| Compound | Symmetry | Case | Method | Remark | Defect formation energy [eV] |
|---|---|---|---|---|---|
| InYAl2N4 | P3m1 | neutral In interstitial, under +3% of biaxial strain in the (0001) plane (on the ordered crystal's own axes), 32-atom cell, from the pure elements | DFT (LDA) | doubtful: it includes the strain energy of another functional's geometry | 3.95 |